Simulation summary

With transition-state theory on HSE06-D3(BJ)//r2SCAN+rVV10, we obtain for the reaction Mo(CO)2(NO)* + H2 → Mo(CO)(NO)(H2)* + CO on methylated amorphous SiO2 (a model of SiOCH), with 2.8 Si-CH3 and 1.4 OH per nm², carrying the product of O-H* + Mo(MeCp)(CO)2(NO) → O-Mo(CO)2(NO)* + MeCpH (supercell area 1.45 nm², p<sub>gas</sub> = 10 Pa) (remark: not checked against measurements; a lower path may exist; one patch of a glass that a learned potential made; the slab may have a lower form) a log10(r<sub>net</sub> / s⁻¹) per site at 150 °C, competing reactions neglected of -18.4, a log10(r<sub>net</sub> / s⁻¹) per site at 250 °C, competing reactions neglected of -14.2, a log10(r<sub>net</sub> / s⁻¹) per site at 350 °C, competing reactions neglected of -11.4 and a log10(r<sub>net</sub> / s⁻¹) per site at 450 °C, competing reactions neglected of -9.3.
Calculations on the reaction O-H* + ZrCl4 → O-ZrCl3* + HCl at a full inhibitor layer of butanethiol (bound by BuSH + OH* → C4H9S* + H2O; 3.3 per nm²), less one molecule per cell, on OH-terminated amorphous HfO<sub>2</sub> (6.7 OH nm⁻²) (supercell area 1.19 nm², p<sub>gas</sub> = 10 Pa) with transition-state theory on optB88-vdW//r2SCAN+rVV10 (remark: not checked against measurements; an unconfirmed saddle; one patch of a glass that a learned potential made; the separated products may be too high; with estimated vibrations) yield a log10(r<sub>net</sub> / s⁻¹) per site at 150 °C, competing reactions neglected of 1.8, a log10(r<sub>net</sub> / s⁻¹) per site at 250 °C, competing reactions neglected of 3.9 and a log10(r<sub>net</sub> / s⁻¹) per site at 350 °C, competing reactions neglected of 4.0.
Calculations on the reaction Ru(tmm)(CO)3 → Ru(tmm)(CO)2* + CO* (Ru(tmm)(CO)3 = tricarbonyl(trimethylenemethane)ruthenium) at a full inhibitor layer of isopropanol (bound by iPrOH → C3H7O* + ½ H2; 3.4 per nm²), less one molecule per cell, on bare Cu(111) (1.48 nm² cell, gas at 10 Pa) with transition-state theory on r2SCAN+rVV10 (remark: not checked against measurements; from a constrained structure, not a true saddle; the inhibitors move aside, over an unknown barrier; the product can fall back, so it assumes a further step that takes 1 s; the top may be a constrained point on the way into the layer; with estimated vibrations) yield a log10(r<sub>net</sub> / s⁻¹) per site at 150 °C, competing reactions neglected of -3.0, a log10(r<sub>net</sub> / s⁻¹) per site at 250 °C, competing reactions neglected of -4.6 and a log10(r<sub>net</sub> / s⁻¹) per site at 350 °C, competing reactions neglected of -6.0.
Calculations on the reaction [CH3O3S]* + Ru(tmm)(CO)3 → [CH3O3S]Ru(tmm)(CO)2* + CO (Ru(tmm)(CO)3 = tricarbonyl(trimethylenemethane)ruthenium) at a full inhibitor layer of methanesulfonic acid (bound by MeSO3H → CH3SO3* + ½ H2; 5.6 per nm²), less one molecule per cell, on clean TiN(100) (supercell area 1.78 nm², p<sub>gas</sub> = 10 Pa) with transition-state theory on r2SCAN+rVV10 (remark: not checked against measurements; from a constrained structure, not a true saddle; its electronic state is in doubt; with estimated vibrations) yield a log10(r<sub>net</sub> / s⁻¹) per site at 150 °C, competing reactions neglected of -17.0, a log10(r<sub>net</sub> / s⁻¹) per site at 250 °C, competing reactions neglected of -14.2 and a log10(r<sub>net</sub> / s⁻¹) per site at 350 °C, competing reactions neglected of -12.3.
Calculations on the reaction Ru(EtCp)2 → C14H17Ru* + H* (by C-H scission; Ru(EtCp)2 = bis(ethylcyclopentadienyl)ruthenium) at a full inhibitor layer of phenol (bound by phenol → C6H5O* + ½ H2; 2.5 per nm²) on pristine Ru(0001) (supercell area 1.57 nm², p<sub>gas</sub> = 10 Pa) with transition-state theory on r2SCAN+rVV10 (remark: not checked against measurements; assumes that the H is carried off; the inhibitors move aside, over an unknown barrier; with estimated vibrations) yield a log10(r<sub>net</sub> / s⁻¹) per site at 150 °C, competing reactions neglected of -19.4, a log10(r<sub>net</sub> / s⁻¹) per site at 250 °C, competing reactions neglected of -16.0 and a log10(r<sub>net</sub> / s⁻¹) per site at 350 °C, competing reactions neglected of -13.6.
With transition-state theory on rev-vdW-DF2//r2SCAN+rVV10, we obtain for the reaction [C6H6N]* + HfCl4 → Cl* + [C6H6N]HfCl3* at a full inhibitor layer of aniline (bound by aniline → C6H6N* + ½ H2; 2.7 per nm²) on bare W(110) (1.48 nm² cell, gas at 10 Pa) (remark: not checked against measurements; from a constrained structure, not a true saddle; the product can fall back, so it assumes a further step that takes 1 s; with estimated vibrations) a log10(r<sub>net</sub> / s⁻¹) per site at 150 °C, competing reactions neglected of -3.3, a log10(r<sub>net</sub> / s⁻¹) per site at 250 °C, competing reactions neglected of -5.4 and a log10(r<sub>net</sub> / s⁻¹) per site at 350 °C, competing reactions neglected of -6.7.